DFT results

With LDA, we obtain for polar Pca2₁ orthorhombic ZrO2 ((001)-oriented film under +1% epitaxial (biaxial) strain, coherent switching by the shift-across (SA) path through Pbcm) (remark: not checked against measurements) a switching barrier of 129.6 meV per formula unit and a spontaneous polarization (half the charge switched along c) of 66.7 μC/cm².
Calculations on Sr-substituted polar orthorhombic ZrO2 with Sr on 3.12% of cation sites and 1.56% of the O sites vacant to compensate it (film orientation (001), 0% biaxial strain, single quasi-random Zr31SrO63 supercell, lowest unconstrained path located for switching 32 formula units) with LDA (remark: not checked against measurements) yield a switching barrier of 31.7 meV per formula unit.
With r2SCAN+rVV10, we obtain for Hf0.25Zr0.75O2 in the polar orthorhombic phase (space group Pca2_1, No. 29) with uncompensated V_O on 3.12% of O sites (zero external stress, single Zr24Hf8O62 SQS cell, concerted ferroelectric switching by O migration across the cation layers via Pbcm) (remark: not checked against measurements) a switching barrier of 120.6 meV per formula unit, an energy of the reversed state relative to the start, with the dopants left in place of 3.5 meV per formula unit and a spontaneous polarization (half the charge switched along c) of 65.0 μC/cm².
With HSE06 on r2SCAN+rVV10 geometries, we obtain for wurtzite AlN alloyed with Y at 16.7% of the cation sites ((0001) epitaxial film, biaxial strain of -2%, alloy modelled by one Al40Y8N48 SQS, spatially uniform P reversal passing through hexagonal BN-like layers) (remark: not checked against measurements) a switching barrier of 524.9 meV per formula unit.
Calculations on wurtzite GaN with Sc on 33.3% of the cation sites, with the dopants filling adjacent basal planes in turn (stress-free, Ga32Sc16N48 cell, uniform polarization reversal through the layered hexagonal structure) with r2SCAN+rVV10 (remark: not checked against measurements) yield a switching barrier of 226.1 meV per formula unit and an energy of the reversed state relative to the start, with the dopants left in place of -3.2 meV per formula unit.
Calculations on polar orthorhombic (Pca21) HfO2 ((001) film at 0% biaxial strain, uniform polarization reversal with oxygen crossing the cation planes, through Pbcm) with HSE06 on r2SCAN+rVV10 geometries (remark: not checked against measurements) yield a switching barrier of 202.0 meV per formula unit.
With HSE06 on r2SCAN+rVV10 geometries, we obtain for polar orthorhombic (Pca21) ZrO2 with Ca on 3.12% of the cation sites and compensating vacancies on 1.56% of the O sites (stress-free, one quasi-random Zr31CaO63 cell, uniform polarization reversal with oxygen crossing the cation planes, through Pbcm) (remark: not checked against measurements) a switching barrier of 163.3 meV per formula unit.
Calculations on Ca-substituted polar orthorhombic HfO2 with Ca on 3.12% of cation sites and 1.56% of the O sites vacant to compensate it ((111) film with ε_xx = ε_yy = +2% in the film plane, one Hf31CaO63 SQS supercell, homogeneous reversal via space group Pbcm, O atoms traversing the cation planes) with LDA (remark: not checked against measurements) yield a switching barrier of 168.6 meV per formula unit, an energy of the reversed state relative to the start, with the dopants left in place of -1.0 meV per formula unit and a spontaneous polarization (half the charge switched along c) of 68.9 μC/cm².
With LDA, we obtain for wurtzite ZnO alloyed with Mg at 16.7% of the cation sites (film orientation (0001), +1% biaxial strain, single quasi-random Zn40Mg8O48 supercell, lowest unconstrained path located for switching 48 formula units) (remark: not checked against measurements) a switching barrier of 59.9 meV per formula unit.
Calculations on polar orthorhombic (Pca21) ZrO2 with Al on 6.25% of the cation sites and compensating vacancies on 1.56% of the O sites ((001) film at -2% biaxial strain, one quasi-random Zr30Al2O63 cell, uniform polarization reversal with oxygen crossing the cation planes, through Pbcm) with r2SCAN+rVV10 (remark: not checked against measurements) yield a switching barrier of 116.4 meV per formula unit, an energy of the reversed state relative to the start, with the dopants left in place of 19.8 meV per formula unit and a spontaneous polarization (half the charge switched along c) of 66.4 μC/cm².
With r2SCAN+rVV10, we obtain for wurtzite Ga0.75Sc0.25N alloyed with In at 4.17% of the cation sites (no applied stress, one quasirandom Ga34Sc12In2N48 supercell, single-domain homogeneous reversal by way of the h-BN-type structure) (remark: not checked against measurements) a switching barrier of 266.2 meV per formula unit, an energy of the reversed state relative to the start, with the dopants left in place of 3.9 meV per formula unit and a spontaneous polarization (half the charge switched along c) of 120.5 μC/cm².
With GGA-PBEsol, we obtain for wurtzite AlN alloyed with Sc at 25% of the cation sites ((0001) epitaxial film, biaxial strain of -3%, alloy modelled by one Al36Sc12N48 SQS, spatially uniform P reversal passing through hexagonal BN-like layers) (remark: not checked against measurements) a switching barrier of 482.7 meV per formula unit and an energy of the reversed state relative to the start, with the dopants left in place of 3.3 meV per formula unit.
Calculations on Ga-substituted polar orthorhombic Hf0.5Zr0.5O2 with Ga on 6.25% of cation sites and 1.56% of the O sites vacant to compensate it ((111) layer under equibiaxial strain of -1%, one Hf15Zr15Ga2O63 special quasi-random cell, domain-wall-free polarization reversal through the tetragonal phase) with r²SCAN (remark: not checked against measurements; the tetragonal structure is distorted) yield a switching barrier of 39.1 meV per formula unit, an energy of the reversed state relative to the start, with the dopants left in place of 32.4 meV per formula unit and a spontaneous polarization (half the charge switched along c) of 42.8 μC/cm².
Calculations on polar Pca2₁ orthorhombic Hf0.5Zr0.5O2 (film orientation (111), -1% biaxial strain, single quasi-random Hf16Zr16O64 supercell, lowest unconstrained path located for switching 32 formula units) with LDA (remark: not checked against measurements) yield a switching barrier of 39.4 meV per formula unit.
Calculations on Gd-substituted polar orthorhombic ZrO2 with Gd on 6.25% of cation sites and 1.56% of the O sites vacant to compensate it ((001) layer under equibiaxial strain of +1%, one Zr30Gd2O63 special quasi-random cell, domain-wall-free polarization reversal through the tetragonal phase) with r2SCAN+rVV10 (remark: not checked against measurements) yield a switching barrier of 26.7 meV per formula unit, an energy of the reversed state relative to the start, with the dopants left in place of 14.6 meV per formula unit and a spontaneous polarization (half the charge switched along c) of 44.7 μC/cm².
With r2SCAN+rVV10, we obtain for Be,O-codoped wurtzite Al0.67Sc0.33N with 2.08% of the cation sites occupied by Be and 2.08% of the anion sites by O (no applied stress, one quasirandom Al31Sc16BeN47O supercell, single-domain homogeneous reversal by way of the h-BN-type structure) (remark: not checked against measurements) a switching barrier of 87.0 meV per formula unit, an energy of the reversed state relative to the start, with the dopants left in place of 1.2 meV per formula unit and a spontaneous polarization (half the charge switched along c) of 109.9 μC/cm².
Calculations on polar orthorhombic (Pca21) ZrO2 with Y on 6.25% of the cation sites and Ta on 6.25% of the cation sites ((001) film with ε_xx = ε_yy = -2% in the film plane, one Zr28Y2Ta2O64 SQS supercell, homogeneous reversal via space group Pbcm, O atoms traversing the cation planes) with r2SCAN+rVV10 (remark: not checked against measurements) yield a switching barrier of 116.1 meV per formula unit, an energy of the reversed state relative to the start, with the dopants left in place of -0.3 meV per formula unit and a spontaneous polarization (half the charge switched along c) of 65.0 μC/cm².
With LDA, we obtain for HfO2 in the polar orthorhombic phase (space group Pca2_1, No. 29) with uncompensated V_O on 1.56% of O sites ((111) film at +2% biaxial strain, Hf32O63 cell, uniform polarization reversal with the polar and spacer layers swapping roles) (remark: not checked against measurements; another path to the same state is lower) a switching barrier of 110.3 meV per formula unit.
Calculations on Sc-substituted polar orthorhombic Hf0.5Zr0.5O2 with Sc on 6.25% of cation sites and 1.56% of the O sites vacant to compensate it ((001) layer under equibiaxial strain of +2%, one Hf15Zr15Sc2O63 special quasi-random cell, domain-wall-free polarization reversal through the tetragonal phase) with HSE06 on r2SCAN+rVV10 geometries (remark: not checked against measurements; the tetragonal structure is distorted) yield a switching barrier of 25.3 meV per formula unit.
Calculations on polar orthorhombic (Pca21) HfO2 with Al on 12.5% of the cation sites and compensating vacancies on 3.12% of the O sites, with the dopants filling adjacent cation planes in turn, normal to the polar phase's b axis (stress-free, Hf28Al4O62 cell, uniform polarization reversal with the polar and spacer layers swapping roles) with r2SCAN+rVV10 (remark: not checked against measurements; includes an atom's hop to another site; another path to the same state is lower) yield a switching barrier of 83.8 meV per formula unit.
With r²SCAN, we obtain for Yb-substituted polar orthorhombic Hf0.5Zr0.5O2 with Yb on 12.5% of cation sites and 3.12% of the O sites vacant to compensate it (stress-free, one SQS (Hf14Zr14Yb4O62), homogeneous switching, polar layers become spacers and spacers become polar) (remark: not checked against measurements) a switching barrier of 38.6 meV per formula unit, an energy of the reversed state relative to the start, with the dopants left in place of 35.8 meV per formula unit and a spontaneous polarization (half the charge switched along c) of 39.9 μC/cm².
With r2SCAN+rVV10, we obtain for wurtzite Al0.75Sc0.25N alloyed with Gd at 4.17% of the cation sites (zero pressure, single Al34Sc12Gd2N48 SQS realization, lowest switching path found with all atoms free to move independently, 48 f.u.) (remark: not checked against measurements) a switching barrier of 72.1 meV per formula unit.
With GGA-PBEsol, we obtain for Ba-substituted polar orthorhombic HfO2 with Ba on 3.12% of cation sites and 1.56% of the O sites vacant to compensate it (film orientation (111), -2% biaxial strain, single quasi-random Hf31BaO63 supercell, lowest unconstrained path located for switching 32 formula units) (remark: not checked against measurements) a switching barrier of 26.7 meV per formula unit.
With GGA-PBEsol, we obtain for Mg-substituted polar orthorhombic HfO2 with Mg on 3.12% of cation sites and 1.56% of the O sites vacant to compensate it ((001) layer under equibiaxial strain of -1%, one Hf31MgO63 special quasi-random cell, domain-wall-free polarization reversal through the tetragonal phase) (remark: not checked against measurements) a switching barrier of 67.1 meV per formula unit, an energy of the reversed state relative to the start, with the dopants left in place of 9.5 meV per formula unit and a spontaneous polarization (half the charge switched along c) of 53.4 μC/cm².
With HSE06 on r2SCAN+rVV10 geometries, we obtain for wurtzite AlN with In on 16.7% of the cation sites (stress-free, one quasi-random Al40In8N48 cell, lowest unconstrained path found for polarization reversal in 48 formula units) (remark: not checked against measurements) a switching barrier of 90.3 meV per formula unit.
Calculations on polar orthorhombic (Pca21) HfO2 with Ce on 6.25% of the cation sites ((111) film at -1% biaxial strain, one quasi-random Hf30Ce2O64 cell, uniform polarization reversal with oxygen crossing the cation planes, through Pbcm) with HSE06 on r2SCAN+rVV10 geometries (remark: not checked against measurements) yield a switching barrier of 184.3 meV per formula unit.
With LDA, we obtain for wurtzite Al0.75Sc0.25N alloyed with Ga at 16.7% of the cation sites ((0001) epitaxial film, biaxial strain of +2%, alloy modelled by one Al28Sc12Ga8N48 SQS, spatially uniform P reversal passing through hexagonal BN-like layers) (remark: not checked against measurements) a switching barrier of 169.7 meV per formula unit and an energy of the reversed state relative to the start, with the dopants left in place of 4.1 meV per formula unit.
With LDA, we obtain for ZrO2 (polar orthorhombic, Pca2_1) with Y on 6.25% of cation sites and O-site vacancies of which 1.56% of O sites are compensating and 1.56% uncompensated (zero external stress, single Zr30Y2O62 SQS cell, concerted ferroelectric switching by O migration across the cation layers via Pbcm) (remark: not checked against measurements) a switching barrier of 126.8 meV per formula unit, an energy of the reversed state relative to the start, with the dopants left in place of 10.6 meV per formula unit and a spontaneous polarization (half the charge switched along c) of 67.0 μC/cm².
Calculations on orthorhombic Pca2_1 ZrO2 doped with Si on 6.25% of the cation sites, with uncompensated vacancies on 1.56% of the O sites (zero pressure, single Zr30Si2O63 SQS realization, lowest switching path found with all atoms free to move independently, 32 f.u.) with GGA-PBEsol (remark: not checked against measurements; the saddle is unconfirmed; a path that begins at a vacancy wasn't tried) yield a switching barrier of 83.8 meV per formula unit.
Calculations on Mg and Ti co-doped wurtzite AlN (8.33% and 8.33% of cation sites, respectively) (film orientation (0001), 0% biaxial strain, single quasi-random Al40Mg4Ti4N48 supercell, lowest unconstrained path located for switching 48 formula units) with r2SCAN+rVV10 (remark: not checked against measurements) yield a switching barrier of 79.9 meV per formula unit.
With r2SCAN+rVV10, we obtain for wurtzite Al0.75Sc0.25N alloyed with La at 16.7% of the cation sites (film orientation (0001), -1% biaxial strain, single quasi-random Al28Sc12La8N48 supercell, lowest unconstrained path located for switching 48 formula units) (remark: not checked against measurements; the path passes a structure below both polar states; the saddle is unconfirmed) a switching barrier of 23.5 meV per formula unit.
Calculations on Hf0.5Zr0.5O2 (Pca2₁) doped with Ce at 18.8% of the cation sublattice (σ = 0, Hf13Zr13Ce6O64 SQS (one configuration), homogeneous P reversal through P4_2/nmc) with LDA (remark: not checked against measurements) yield a switching barrier of 13.3 meV per formula unit, an energy of the reversed state relative to the start, with the dopants left in place of 2.5 meV per formula unit and a spontaneous polarization (half the charge switched along c) of 44.6 μC/cm².